Calculated properties

gas-phase reaction Hf(MeCp)2(CH3)2 + HOSiH2OSiH2OH → Hf(OSiH2OSiH2OH)(MeCp)(CH3)2 + MeCpH, path: direct proton transfer from the second OH; second reactant: a molecular model of a pair of neighbouring silanols; surface modeled: silica; MeCpH: 1-methylcyclopentadiene; PBE0-D3(BJ)//ωB97X-D3(BJ) (remark: not checked against measurements; part of the path wasn't followed, so the barrier may be higher); 298 K enthalpy of the transition structure for elementary step 2 of 2 on the singlet PES relative to infinitely separated reactants: 31.4 kJ mol⁻¹
amorphous oxide of In and Zn in the atomic ratio 1:3, Zn atom (with a share of the trapped electrons; neighbours O at 1.97, 1.99 and 2.14 Å; nearest metal Zn at 2.54 Å; 1.82 Å from the defect) at an O vacancy (charge 0; the missing O was bonded to 1 In and 3 Zn; nearest metals Zn at 1.4 Å, Zn at 1.8 Å, In at 2.0 Å, Zn at 2.5 Å and Zn at 3.1 Å); LAK on r²SCAN geometries (remark: such values missed their lab check; a learned potential made the glass; the structure isn't a minimum in HSE06); ⁶⁷Zn quadrupolar coupling constant C_Q: 16.6 MHz; quadrupolar asymmetry: 0.44
InGaZnO4 with an amorphous structure, Ga atom (neighbours O at 1.82, 1.88 and 1.88 Å; nearest metal Zn at 2.84 Å; 1.64 Å from the defect) with the most spin in its sphere at an O vacancy (charge +1; the missing O was bonded to 1 Ga and 3 Zn; nearest metals Ga at 1.6 Å, Zn at 2.0 Å, Zn at 2.7 Å, Zn at 2.8 Å and Ga at 3.6 Å); LAK on r²SCAN geometries (remark: a learned potential made the glass; this form is never the stable one in HSE06); s-orbital spin population in the atom's PAW sphere: 0.107 electrons; p-orbital spin population in the atom's PAW sphere: 0.125 electrons; d spin density integrated over the atom's PAW sphere: 0.001 electrons
low-density amorphous SiO2 network, one HCl molecule, deepest energy well in a single cell, centered 3.22 Å from the closest atom of the undisturbed matrix, with a closest contact of 1.97 Å between H and O; r²SCAN on r²SCAN+rVV10 geometries (remark: not checked against measurements; the glass is a bond-switching model); solution energy E_sol (gas-phase reference, negative = bound): -0.23 eV